compound; case; functional; remark; isotropic value of the ⁶⁷Zn hyperfine A tensor [MHz]; principal value of A(⁶⁷Zn) with the smallest magnitude [MHz]; intermediate-magnitude principal value of the ⁶⁷Zn hyperfine tensor [MHz]; zinc-67 principal hyperfine parameter A of largest magnitude [MHz]
amorphous mixed oxide of indium, gallium and zinc in the atomic proportions 1:3:6; "Zn atom (neighbours O at 1.90 and 1.91 Å; H at 1.63 Å; nearest metal Ga at 2.69 Å; 1.55 Å from the defect) at an O vacancy holding one H (charge 0; as H on metal; the missing O was bonded to 1 Ga and 3 Zn; nearest metals Zn at 1.6 Å, Ga at 1.8 Å, Zn at 2.2 Å, Zn at 2.7 Å and Zn at 3.5 Å)"; r2SCAN meta-GGA; "not checked against measurements; a learned potential made the glass; the isotropic part lacks core polarization; this form is never the stable one in HSE06"; 98.0; 85.0; 89.0; 121